Simulation summary

r2SCAN run on tetragonal Al₁₉ScAs₂₀ in P-4 finished: shear modulus μ = 40 GPa, elastic modulus (E) = 103 GPa
r2SCAN run on cubic thallium fluoride in Pm-3m finished: computed band gap = 1.72 eV
r2SCAN run on Hf3Pt3CuInSn2 in Imm2, (031) surface finished: surface energy = 1.63 J/m2
r2SCAN run on orthorhombic NiV in Pmm2 finished: volume increase of the magnetic state relative to the nonmagnetic state = 1.26 %, magnetic deformation parameter (ΣM) = 2.15 %
HSE06 run on BaBe2As2 in I4/mmm finished: computed lowest direct bandgap = 0.81 eV, computed band gap with SOC = 0.56 eV
r2SCAN+U run on monoclinic LiCaMg₄Cr₄Si₅O₂₄As in C2 finished: crystal density = 3.90 g/cc
r2SCAN run on tetragonal CdLi₂GeO₄ in I-42m finished: crystal density = 4.76 g/cc, decomposition energy ΔEd (compound minus competing phases) = 12 meV atom⁻¹, cohesive energy of the solid = 4.33 eV atom⁻¹
r2SCAN+rVV10 run on ZnGeO3 in P4/mbm finished: E_form = -1.65 eV atom⁻¹
r2SCAN+rVV10 run on (CH4)2(S6) in P-3 finished: shear modulus μ = 4 GPa, elastic modulus (E) = 10 GPa
r2SCAN run on rhombohedral ordered Zr₂W₁.₅Mo₁.₅Re in R-3m, (01-12) slab finished: surface energy = 3.07 J/m2
r2SCAN run on tetragonal ordered HfGe₀.₄Si₀.₆O₄ in I-4 finished: E_form = -3.19 eV atom⁻¹
r2SCAN run on GaAlS3 in P31c finished: crystal density = 3.07 g/cc, decomposition energy ΔEd (compound minus competing phases) = 19 meV atom⁻¹, cohesive energy of the solid = 4.08 eV atom⁻¹
PBEsol run on Zr3C2As2 in R-3m, (0001) surface finished: electron work function = 5.47 eV
HSE06+D3 run on tetragonal GaCuSrBaO₃Se in P4/nmm finished: average volume per atom = 15.3 Å³/atom
r2SCAN+U run on Ba2MnO3 in Pnma finished: E_form = -2.57 eV atom⁻¹
HSE06 with spin-orbit coupling where it matters, averaged at 300 K run on CuAlTe2 in Pmc21, carriers: holes finished: HSE06 mean hole effective mass mh* = 0.44 m_e